## bare β-Si3N4 (0001) surface, C atom (in CH3; bonded to 3 H, and to Si of the surface; one of 3 alike) of reacted InMe3 (split into In (on N) and 3 × CH3 (on Si)), adsorbed at an areal density of 0.67/nm²
HSE06 ΔSCF on r2SCAN+rVV10 geometries results
remark: its lab check passed, but had no case like this; the surface is metastable, as it has a lower form; other products may be lower
C 1s XPS peak position on a binding-energy scale zeroed at the adsorbate-free surface's vacuum level and calibrated with one measured line: 289.52 eV

## bare α-Al2O3(0001), C atom (bonded to N and 2 C; C-N 1.35 Å, C-C 1.40 to 1.41 Å) of intact adsorbed benzotriazole, coverage 0.73 per nm²
r2SCAN ΔSCF on r2SCAN+rVV10 geometries results
remark: its lab check passed, but had no case like this
C 1s XPS peak position on a binding-energy scale zeroed at the adsorbate-free surface's vacuum level and calibrated with one measured line: 291.30 eV

## clean Ru(0001) surface, C atom (bonded to 2 O and C) of intact adsorbed tBuCOOH, adsorbed at an areal density of 0.99/nm²
PBEsol ΔSCF on r2SCAN+rVV10 geometries results
remark: its lab check passed, but had no case like this
C 1s XPS peak position on a Fermi-referenced binding-energy scale calibrated with one measured line: 287.29 eV

## low-cristobalite SiO2 (101) facet terminated by single silanols at 4.9/nm², C atom (in a molecule with no bond to the surface; bonded to 3 C and Ru; one of 3 alike) of intact adsorbed (2,4-dimethylpentadienyl)(ethylcyclopentadienyl)ruthenium, adsorbed at an areal density of 0.61/nm²
HSE06 ΔSCF on r2SCAN+rVV10 geometries results
remark: its lab check passed, but had no case like this
C 1s XPS peak position on a binding-energy scale zeroed at the adsorbate-free surface's vacuum level and calibrated with one measured line: 290.53 eV

## clean Mo(110) surface, C atom (bonded to 3 H and N; one of 3 alike) of intact adsorbed NMe3, adsorbed at an areal density of 0.89/nm²
r2SCAN ΔSCF on r2SCAN+rVV10 geometries results
remark: its lab check passed, but had no case like this
C 1s XPS peak position on a Fermi-referenced binding-energy scale calibrated with one measured line: 285.82 eV

## gaseous bis(1-dimethylamino-2-methyl-2-propoxo)germanium (Ge(dmamp)2), C atom (bonded to 3 H and N; the higher in binding energy of 2 such; one of 2 alike), isolated gas-phase molecule
HSE06 ΔSCF on r2SCAN+rVV10 geometries results
C 1s XPS binding energy on the vacuum scale with single-line experimental calibration: 291.15 eV
C 1s binding energy shift relative to C bonded to 4 H in gas-phase CH4: 0.31 eV

## HfO2(-111) (monoclinic, clean surface), C atom (in C9H24HfN3; bonded to 3 H and C; C-C 1.52 Å) of the adsorbed product of the step Hf(NEtMe)4 → Hf(NEtMe)3* + NEtMe*, adsorbed at an areal density of 0.76/nm²
HSE06 ΔSCF on r2SCAN+rVV10 geometries results
remark: its lab check passed, but had no case like this; the product may have lower forms
C 1s XPS peak position on a binding-energy scale zeroed at the adsorbate-free surface's vacuum level and calibrated with one measured line: 290.19 eV

## clean RuAl(110) slab, C atom (bonded to 3 H and C; one of 2 alike) of intact adsorbed acetone, adsorbed at an areal density of 1.00/nm²
PBEsol ΔSCF on r2SCAN+rVV10 geometries results
remark: its lab check passed, but had no case like this
C 1s XPS peak position on a Fermi-referenced binding-energy scale calibrated with one measured line: 284.52 eV

## Ir(111), with a quarter layer of O in fcc hollows (2×2), C atom (bonded to 3 H and C; one of 3 alike) of intact adsorbed dicobalt hexacarbonyl tert-butylacetylene, coverage 0.98 per nm²
RPBE ΔSCF on r2SCAN+rVV10 geometries results
remark: its lab check passed, but had no case like this; at best metastable, as a reacted form is lower
C 1s XPS peak position on a Fermi-referenced binding-energy scale calibrated with one measured line: 283.98 eV

## AlN(0001) with its top Al layer fully capped by NH2 and NH3 in a 3:1 ratio, C atom (bonded to 3 H and C; one of 2 alike) of intact adsorbed AlMe2(OiPr), adsorbed at an areal density of 1.00/nm²
PBEsol ΔSCF on r2SCAN+rVV10 geometries results
remark: its lab check passed, but had no case like this; the slab has an unscreened polarization field; the slab's own field lowers the top's lines by roughly 0.55 eV against the substrate's
C 1s XPS peak position on a binding-energy scale zeroed at the adsorbate-free surface's vacuum level and calibrated with one measured line: 288.82 eV

## Cl-covered Si(100)-p(2×1) with all dimers doubly occupied (one Cl per dimer Si), C atom (in C4H8O; bonded to H, O and C, and to Si of the surface) of reacted butanal (inserted into a surface Si-Si bond), adsorbed at an areal density of 0.85/nm²
r2SCAN ΔSCF on r2SCAN+rVV10 geometries results
remark: other products may be lower
C 1s XPS peak position on a binding-energy scale zeroed at the adsorbate-free surface's vacuum level and calibrated with one measured line: 290.82 eV

## amorphous InGaZnO4 with a surface OH density of 6.9 nm⁻², C atom (bonded to 3 H and C) of intact adsorbed EtSH, adsorbed at an areal density of 0.86/nm²
HSE06 ΔSCF on r2SCAN+rVV10 geometries results
remark: its lab check passed, but had no case like this; one small patch, and a learned potential made the glass; the surface is metastable, as it has a lower form
C 1s XPS peak position on a binding-energy scale zeroed at the adsorbate-free surface's vacuum level and calibrated with one measured line: 290.51 eV

## bare W(110), C atom (in C8H8O2Ru; bonded to O and Ru, and to 3 W of the surface; one of 2 alike) of reacted tricarbonyl(1,3-cyclohexadiene)ruthenium (split into C8H8O2Ru (on W) and CO (on W)), coverage 0.88 per nm²
RPBE ΔSCF on r2SCAN+rVV10 geometries results
remark: its lab check passed, but had no case like this; other products may be lower
C 1s XPS peak position on a Fermi-referenced binding-energy scale calibrated with one measured line: 284.59 eV

## clean Cu(111) surface, C atom (bonded to 2 F and C, and to Cu of the surface; one of 2 alike) of intact adsorbed hexafluorobutadiene, adsorbed at an areal density of 1.14/nm²
RPBE ΔSCF on r2SCAN+rVV10 geometries results
remark: its lab check passed, but had no case like this
C 1s XPS peak position on a Fermi-referenced binding-energy scale calibrated with one measured line: 287.44 eV